Simulation summary

Compound  Theory  Remark  Result
Pm-3m LaPd3(111) on P-3c1 Mg4Ta2O9(0001)  r²SCAN+rVV10  this method failed a lab check: work of separation  work of separation 1.24 J/m²
tetragonal SnF₄ (001)/cubic RuS₂ (100)  r²SCAN+rVV10  -  work of separation 0.78 J/m²; shortest nearest-neighbor distance across the interface 2.23 Å; interfacial dipole 1.68 eV
trigonal HfTe₂ (0001)/hexagonal WSe₂ (0001)  r²SCAN+rVV10  this method failed a lab check: work of separation  work of separation 0.30 J/m²
cubic GaAs (110)/cubic Si (110)  r²SCAN+rVV10  -  work of separation 2.58 J/m²; distance between the closest film and substrate atoms 2.36 Å; interfacial dipole -0.26 eV
orthorhombic ZrSi (010)/cubic La₂Hf₂O₇ (110)  r²SCAN+rVV10  this method failed a lab check: work of separation  work of separation 0.95 J/m²
R-3m KPrO2(0001) on Cmcm CaSO4(100)  r²SCAN+rVV10  -  work of separation 0.29 J/m²; shortest nearest-neighbor distance across the interface 2.90 Å; interfacial dipole -0.09 eV
I-42d MgSiAs2(100) on I-42d MgGeP2(100), fit 2  r²SCAN+rVV10  -  work of separation 2.21 J/m²; distance between the closest film and substrate atoms 2.25 Å; interfacial dipole 0.05 eV
cubic HfO₂ (110)/tetragonal AlGaAs₂ (100) [zincblende (110)]  r²SCAN+rVV10  -  work of separation 1.24 J/m²; shortest nearest-neighbor distance across the interface 1.71 Å; interfacial dipole -1.67 eV
C2/c BiO2(100) on I-42d CuBSe2(101)  r²SCAN+rVV10  -  work of separation 1.09 J/m²; shortest nearest-neighbor distance across the interface 1.84 Å; interfacial dipole 0.03 eV
face-centered cubic Pd (111)/monoclinic GaTe (201̄)  r²SCAN+rVV10  this method failed a lab check: work of separation  work of separation 1.21 J/m²
F-43m ZnSe(111)A on P-3m1 SrZn2P2(0001)  r²SCAN+rVV10  -  work of separation 0.92 J/m²; shortest nearest-neighbor distance across the interface 2.52 Å; interfacial dipole -0.15 eV
hexagonal WSe₂ (0001)/rhombohedral YOF (0001)  r²SCAN+rVV10  -  work of separation 0.28 J/m²; shortest nearest-neighbor distance across the interface 2.98 Å; interfacial dipole 0.07 eV
orthorhombic CuSe₂ (101)/proustite Ag₃AsS₃ (112̄0)  r²SCAN+rVV10  this method failed a lab check: work of separation  work of separation 0.46 J/m²
Al(111) on Nb-ended NbB2(0001) (aluminium diboride structure)  r²SCAN+rVV10  -  work of separation 4.05 J/m²; work of adhesion (capped at twice the metal surface energy) 2.06 J/m²; contact angle θ 0 °; interfacial distance 2.28 Å
3C-Ag (111)/cubic AuZn (111)  r²SCAN+rVV10  -  work of separation 2.14 J/m²; shortest nearest-neighbor distance across the interface 2.59 Å; contact potential 0.01 eV
F-43m ZnTe(110) on P3121 Te(10-10)  r²SCAN+rVV10  -  work of separation 0.39 J/m²; shortest nearest-neighbor distance across the interface 2.92 Å; interfacial dipole 0.50 eV